tetragonal Ge₄La₄PbSn (P4/m) / PET-MAD-S 1.6 (machine-learned potential) / E_f: -0.87 eV atom⁻¹
monoclinic Pt₄Rh₃Ru₂ (C2/m) / DFT-PBEsol / E_f: -0.03 eV atom⁻¹
In2Ga4As3Sb3 (P31m) / PET-OMat-S+D3(BJ) (machine-learned potential) / E_f: -0.14 eV atom⁻¹
monoclinic PtS₆Sn₂ (C2/m) / SevenNet-0+D3(BJ) (machine-learned potential) / E_f: -0.49 eV atom⁻¹
2H-MoSSe (P63mc), sheet, 1 layer / r²SCAN+D3(BJ) / E_f: -0.81 eV atom⁻¹
cubic ordered Nb₃Se₀.₂₅S₀.₇₅ (Fm3̄) / DFT-PBEsol / E_f: -0.28 eV atom⁻¹
tetragonal O₄Sn₂Ti (P4₂/mbc) / vdW-DF-C09 (remark: doubtful: it includes the strain energy of another functional's geometry) / E_f: -2.32 eV atom⁻¹
monoclinic Ag₂CuO (C2/m) / DFT-HSE06 / E_f: -0.05 eV atom⁻¹
tetragonal As₂BaIr₂ (I4/mmm) / DFT-r2SCAN / E_f: -0.76 eV atom⁻¹
Ir8Te3S9 (P1) / DFT-PBEsol / E_f: -0.25 eV atom⁻¹
rhombohedral AuPd₂Sr₄ (R3̄m) / DFT-PBEsol / E_f: -0.49 eV atom⁻¹
Zr5Al (P-62m) / DFT-PBEsol / E_f: -0.14 eV atom⁻¹
hexagonal Co₃Zn (P6̄m2) / r²SCAN+rVV10 (remark: doubtful: it includes the strain energy of another functional's geometry) / E_f: 0.03 eV atom⁻¹
Pb2Sn2Se3Te (Amm2) / rVV10 / E_f: -0.45 eV atom⁻¹
MnFeCo3Pd3 (C2/m) / MACE-MPA-0 (machine-learned potential) / E_f: 0.01 eV atom⁻¹
tetragonal Bi₂CuPd₁₀Zn (I4/mmm) / MS1 (remark: doubtful: it includes the strain energy of another functional's geometry) / E_f: -0.21 eV atom⁻¹
orthorhombic MgO₂Sn (Ama2) / SevenNet-l3i5 (machine-learned potential) / E_f: -1.79 eV atom⁻¹
tetragonal AgPd₂Sr₂ (P4/mbm) / DFT-r2SCAN / E_f: -0.47 eV atom⁻¹
monoclinic ordered In₀.₃₇₅Ga₀.₁₂₅Al₀.₅Sb₀.₁₂₅As₀.₈₇₅ (Pm) / DFT-HSE06 / E_f: -0.44 eV atom⁻¹
orthorhombic Mo₃Ni₄Ru₆Ta₃ (Fmm2) / DFT-PBEsol / E_f: -0.01 eV atom⁻¹
monoclinic ordered Zr₀.₅Ti₀.₅TeSe (P2/m) / r²SCAN+rVV10 (remark: doubtful: it includes the strain energy of another functional's geometry) / E_f: -1.18 eV atom⁻¹
trigonal C₇Mo₃Nb₂W₂ (P3m1) / DFT-PBEsol / E_f: -0.23 eV atom⁻¹
LaYSbO4I (I4/mmm) / DFT-PBEsol / E_f: -2.65 eV atom⁻¹
orthorhombic Ag₅Cu (Amm2) / DFT-HSE06 (remark: doubtful: it includes the strain energy of another functional's geometry) / E_f: 0.05 eV atom⁻¹